Simulation summary

When gaseous In(tBu)3 (name: tris(tert-butyl)indium) is calculated with ωB97X-D3(BJ), the Hirshfeld charge on the In atom is 0.52 e and the Hirshfeld charge on each tert-butyl ligand is -0.17 e. When the reaction O-H* + Ru(cymene)(chd) → O-Ru(cymene)(chd·H)* (Ru(cymene)(chd) = (1,3-cyclohexadiene)(p-cymene)ruthenium) at a full inhibitor layer of bis(dimethylamino)dimethylsilane (bound by SiMe2(NMe2)2 + H* → SiC4H12N* + C2H7N; 0.7 per nm²) on SiOCH model surface of methylated a-SiO2 (2.8 Si-CH3/nm², 1.4 OH/nm²) (1.45 nm² cell) is calculated with optB88-vdW//r²SCAN+rVV10 (remark: not checked against measurements; from a constrained structure, not a true saddle; one patch of a glass that a learned potential made; the slab may have a lower form), the transition-state energy (relative to the separated reactants) is 0.65 eV, the activation barrier (from the adsorbed state) is 1.78 eV and the shift of the transition-state energy by the inhibitor (inhibited less uninhibited surface, each at its best site) is 0.93 eV.